DFT results

r2SCAN meta-GGA run on Nb8Re [I4/mmm] finished: N(E) within ~0.2 eV of E_F = 1.088 states/eV per atom
SevenNet-l3i5 (machine-learned potential) run on GaSc3N3As [P3m1] (remark: doubtful: it relaxed to a cell whose proportions differ from the given one's by over 8%) finished: bulk modulus K = 111 GPa
GGA-PBEsol run on ordered Mg0.5Zn0.5O [P3m1], +3% uniaxial strain along [11-20] (remark: doubtful) finished: directional harmonic mean hole mass ⟨1/m_h*⟩⁻¹ = 0.737 m_0
GGA-PBEsol run on SnSb3 [I4/mmm] finished: formation energy per atom = 0.0 eV atom⁻¹